Simulation summary

LAK on r2SCAN geometries predicts that a Ga atom (bonded to 4 O; 3.54 Å from the defect) at an O vacancy (charge +2; the missing O was bonded to 4 Ga; nearest metals Ga at 2.2 Å, Ga at 2.2 Å, Ga at 2.5 Å, Ga at 2.7 Å and Ga at 3.5 Å) in a-In-Ga-O (cation ratio In:Ga = 1:5) (remark: such values missed their lab check; a learned potential made the glass) has a ⁷¹Ga quadrupolar coupling constant C_Q of -24.1 MHz. GGA-PBEsol predicts that monoclinic P21/c HfO2 doped with 6.25% Ti on the cation sites (relaxed lattice parameters and positions (zero stress), one Hf30Ti2O64 SQS, no configurational averaging) (remark: not checked against measurements) has an energy difference from the polar Pca2_1 phase, E − E(Pca2_1) of -64.9 meV per formula unit. CCSD(T)//PBE0-D3(BJ) gives the gas-phase reaction AgCp + H2O → Ag(OH) + CpH (remark: not checked against measurements; the saddle lies below the separated products; the barrier from the reactants' complex may be much higher) a one-step activation enthalpy at 298 K relative to the separated reactants of 21.3 kJ mol⁻¹. RPBE on r2SCAN+rVV10 geometries predicts that the TiN/Al0.67Sc0.33N/TiN stack in short circuit ((0001)-oriented wurtzite film, Ti-terminated (111) electrodes) (8 cation planes thick, ordered alloy with zigzag chains of the rarer cation, rock-salt TiN strained to fit the film, single domain, with 1/3 N added for each outermost cation at its top interface, polarized away from the top interface) (remark: not checked against measurements; the electrode is strained by up to 5.6%; an interface reacted; includes any change in the interface's reconstruction) has an uncorrected reaction energy for N uptake by the stoichiometric interface from N2 at 0 K of -0.35 eV per N added. PBEsol ΔSCF on r2SCAN+rVV10 geometries predicts that a surface Co atom (bonded to 9 Co, and to Mo of the adsorbate; 0.1 Å below the adsorbate-free surface's top heavy atom) beside the adsorbed product of the step MoO2Cl2 → MoOCl2* + O* on uncovered (0001) face of cobalt (areal coverage of 1.19 per square nanometer) (remark: its lab check passed, but had no case like this; the product may have lower forms; about the mean of a spin-split line) has a Co 2p3/2 binding energy shift relative to the substrate peak of 0.32 eV. LDA predicts that h-BN-like AlN with 16.7% Y substitution on the cation sublattice, layers constrained to be planar (ε_xx = ε_yy = -3% referred to the wurtzite phase's (0001) plane, one SQS realization, Al40Y8N48) (remark: not checked against measurements) has an energy difference from the wurtzite film, E − E_film(wurtzite) of 558.8 meV per formula unit. r²SCAN gives an O atom (bonded to 2 In and 1 Zn; 3.36 Å from the defect) at interstitial H (charge -1; as a hydroxyl; nearest metals Zn at 2.3 Å, Zn at 2.4 Å, Zn at 2.8 Å, Zn at 2.8 Å and In at 2.8 Å) in a-In–Ga–Zn–O with cation ratio In:Ga:Zn = 5:1:6 (remark: not checked against measurements; a learned potential made the glass; it may ionize in a larger cell; metals trap two of the electrons, and in HSE06 such forms are almost never as stable as charge +1; includes a lasting rearrangement of the glass; without the cell's charged background, about 0.2 eV higher per unit of positive charge; with the core hole its sign may differ) an initial-state chemical shift of the O 1s binding energy from its mean in the defect-free film of -0.79 eV and an O 1s BE shift (initial state only, same atom, defective minus pristine) of 0.03 eV. scalar-relativistic r2SCAN predicts that an isolated Sc⁰–Re⁰ atom pair (lowest-energy electronic solution found, interaction potential in units of the bare nucleus–nucleus Coulomb energy) (remark: not checked against measurements; lacks spin-orbit coupling, which matters here) has a Coulomb screening function at an internuclear distance of 1 Å of 0.00573, a Coulomb screening function at an internuclear distance of 1.1 Å of 0.00380, a Coulomb screening function at an internuclear distance of 1.2 Å of 0.00247, a Coulomb screening function at an internuclear distance of 1.3 Å of 0.00154, a Coulomb screening function at an internuclear distance of 1.4 Å of 0.000902 and a Coulomb screening function at an internuclear distance of 1.5 Å of 0.000484. r2SCAN-D4//ωB97X-D3(BJ) predicts that gaseous IrCl2(OH)⁺ (doublet, cation of: dichloro(hydroxo)iridium) has an E_elec(S = 3/2) − E_elec(S = 1/2) of 0.38 eV. r2SCAN+rVV10 gives Pca2₁ Hf0.5Zr0.5O2 with 6.25% Ge on the cation sites (film orientation (111), biaxial strain +1%, one Hf15Zr15Ge2O64 SQS, switching path: uniform, via tetragonal) (remark: not checked against measurements; the tetragonal structure is distorted) a switching barrier E_b of 32.1 meV per formula unit, an energy difference between the reversed and initial states at fixed dopant positions of 13.7 meV per formula unit, a spontaneous polarization P_s (half the switched charge along c) of 41.8 μC cm⁻² and a projection of the spontaneous electric polarisation onto the film normal of 24.1 μC cm⁻². ωB97X-D3(BJ) gives the transition state for the gas-phase silylation reaction SiCl4 + SiHCl3 → Si2Cl6 + HCl (reaction path with spin multiplicity 1) a breaking silicon–chlorine bond distance of 2.49 angstrom, a Si-Cl Mayer bond order (breaking bond) of 0.58, a breaking hydrogen–silicon bond distance of 1.77 angstrom, a H-Si Mayer bond order (breaking bond) of 0.32, a forming-bond distance r(Si–Si) of 2.65 angstrom and a Mayer bond-order index for the developing Si-Si bond of 0.50. r²SCAN predicts that a Ga_Hf-H_i pair in ordered Hf0.5Zr0.5O2 (space group Pc) (polar orthorhombic phase, alternating Hf/Zr (001) layers, charge state 0) has an atoms-in-molecules (AIM) charge of one oxygen atom 5.1 Å from the defect's center of -1.33 e.